First-principles data

crystal; case; functional; remark; result
C dangling bond (backed by three Si) with added OH near the interface of SiO2 on the polar faces of 4H-SiC; depth 0.9 Å in the 4H-SiC, SiO2 on C-face (000-1), interface 2; HISS; "one site in one model; the site was built around H, so may be tight; a lower structure may be missing; not checked against measurements"; "passivation reaction energy (negative if exothermic) exchanging atoms with O2 molecules and H2 molecules (Fermi level at mid-gap of 4H-SiC) -2.96 eV; passivation reaction energy (negative if exothermic) from H2O, releasing 1/2 H2 (Fermi level at mid-gap of 4H-SiC) -0.20 eV"
In dangling bond (backed by two As and one O) with added OH near the interface of HfO2 on In-terminated InAs(001); 0.2 Å deep in InAs, from interface 1 at its cation-terminated top (001) face bordering HfO2; HSE; "one site in one model; the site was built around H, so may be tight; a lower structure may be missing; the passivant also bonds to other atoms; a nearby site is lower; a lower state of another sort isn't counted; not checked against measurements"; "passivation reaction energy (negative if exothermic) exchanging atoms with O2 molecules and H2 molecules (Fermi level at mid-gap of InAs) -2.52 eV; passivation reaction energy (negative if exothermic) from H2O, releasing 1/2 H2 (Fermi level at mid-gap of InAs) 0.09 eV"